Computed values

[DFT-LDA] AlBN2 (space group R3m): mean atomic volume = 8.0 Å³ per atom
[GGA-PBE] RhAl3 (space group Pm-3m), uniaxially strained by +2% along [111], zero transverse strain: DOS within ~0.2 eV of EF = 0.336 states/eV per atom, ⟨vF⟩ = 6.002 10⁵ m/s, E_strain = 3.161 meV/atom, axial stress under uniaxial loading (tensile positive) = 3.367 GPa
[DFT-LDA] HfSnSe2Te2, 2D sheet, +1.5% equibiaxial in-plane strain: DOS within ~0.2 eV of EF = 0.287 states/eV per atom
[PW91] Zn2SeTe (space group P3m1), under 8 GPa: minimum optical phonon frequency ω_min at the Γ point (imaginary modes negative) = 22.29 1/cm